Simulation summary

## Pb2RuSnO6 (C2/m)
DFT-r2SCAN results
DOS within ~0.2 eV of EF: 0.332 states/eV per atom
DOS spin polarization near EF: -99.83 %
maximum local spin moment: 1.419 Bohr magnetons

## HfZrNbN3 (I4mm), (001) plane strained biaxially by +3%
PW91 results
DOS within ~0.2 eV of EF: 0.394 states/eV per atom

## D023 HfAl3 (I4/mmm)
optB86b-vdW results
DOS within ~0.2 eV of EF: 0.290 states/eV per atom

## Co2Cu (P-3m1)
DFT-PBE results
DOS within ~0.2 eV of EF: 0.718 states/eV per atom
mean Fermi speed: 3.817 10⁵ m/s
DOS spin polarization near EF: -53.61 %
maximum local spin moment: 1.602 Bohr magnetons

## MgHfZr2 (Pmm2), at 8 GPa
rSCAN results
DOS within ~0.2 eV of EF: 0.955 states/eV per atom

## MgCdZnTe3 (P3m1)
PBE+D3 results
DOS within ~0.2 eV of EF: 0.340 states/eV per atom

## CoPd2NiGe4 (Pm), at 6 GPa
DFT-PBE results
DOS within ~0.2 eV of EF: 0.298 states/eV per atom

## CuSn4 (I4/mmm), lattice fixed to that of CuIn4
DFT-PBEsol results
DOS within ~0.2 eV of EF: 0.453 states/eV per atom

## Rh4SbAs (R-3m)
r2SCAN+rVV10 results
DOS within ~0.2 eV of EF: 0.371 states/eV per atom

## Na2Zn2CS (P4mm), lattice fixed to that of Na2Mn2CS
DFT-PBE results
DOS within ~0.2 eV of EF: 0.110 states/eV per atom

## InBSb2 (P3m1), +0.8% biaxial strain in the (11-20) plane
PBE+D3(BJ) results
DOS within ~0.2 eV of EF: 0.255 states/eV per atom
mean Fermi speed: 4.844 10⁵ m/s

## Hf3ZrCN3 (Pmm2)
DFT-PBE results
DOS within ~0.2 eV of EF: 0.290 states/eV per atom

## Mn3Ru3Sn2 (P4mm), lattice fixed to that of Mn3Co3Sn2
DFT-PBEsol results
DOS within ~0.2 eV of EF: 1.004 states/eV per atom
DOS spin polarization near EF: 7.66 %
maximum local spin moment: 2.501 Bohr magnetons

## Hf2Nb3N5 (R-3m), at 20 GPa
DFT-PBEsol results
DOS within ~0.2 eV of EF: 0.362 states/eV per atom

## Ni2PBr (R3m)
DFT (LDA) results
DOS within ~0.2 eV of EF: 1.072 states/eV per atom
mean Fermi speed: 2.714 10⁵ m/s
DOS spin polarization near EF: -16.56 %
maximum local spin moment: 0.194 Bohr magnetons

## VCr3Si4 (R3), +1.6% biaxial strain in the (0001) plane
DFT (LDA) results
DOS within ~0.2 eV of EF: 0.902 states/eV per atom
energy relative to the unstrained structure: 7.769 meV atom⁻¹
average of the two in-plane principal stresses (tension taken as positive): 6.316 GPa